Calculated properties

* amorphous InGaO_x (In/Ga = 1/2), O atom (bonded to 4 In at 2.13 to 2.38 Å), defect-free quenched configuration #4: LAK on r²SCAN geometries (remark: such values missed their lab check; a learned potential made the glass) oxygen-17 quadrupolar coupling C_Q 2.68 MHz
* amorphous InGaO_x (In/Ga = 2/1), O atom (bonded to 2 In and 1 Ga; to 3 In and 1 Ga without the defect; 1.72 Å from the defect) at interstitial H (charge -1; as a hydroxyl; nearest metals Ga at 2.3 Å, In at 2.4 Å, In at 2.5 Å, In at 2.7 Å and In at 2.8 Å): LAK on r²SCAN geometries (remark: such values missed their lab check; a learned potential made the glass; it may ionize in a larger cell; metals trap two of the electrons, and in HSE06 such forms are almost never as stable as charge +1) oxygen-17 quadrupolar coupling C_Q 5.03 MHz
* amorphous In-Zn oxide (In:Zn = 2:1), O atom (bonded to 3 In and 1 Zn; to 2 In and 2 Zn without the defect; 2.66 Å from the defect) at an O vacancy (charge +2; the missing O was bonded to 3 In; nearest metals In at 2.0 Å, In at 2.0 Å, In at 2.2 Å, In at 3.4 Å and In at 3.4 Å): LAK on r²SCAN geometries (remark: such values missed their lab check; a learned potential made the glass) oxygen-17 quadrupolar coupling C_Q -3.01 MHz
* amorphous In-Ga-Zn-O (In:Ga:Zn = 4:2:3), O atom (bonded to 2 In and 1 Ga; 3.76 Å from the defect) at an O vacancy with one H 2.7 Å away (charge -1; as H on metal; the missing O was bonded to 1 In, 1 Ga and 1 Zn; the metals nearest to the vacant site are Zn at 1.8 Å, In at 1.8 Å, In at 2.8 Å, In at 2.9 Å and Ga at 3.1 Å): DFT (r2SCAN) (remark: such values missed their lab check; a learned potential made the glass; metals trap two of the electrons, and in HSE06 such forms are almost never as stable as charge +1) oxygen-17 quadrupolar coupling C_Q 6.13 MHz, ηQ 0.45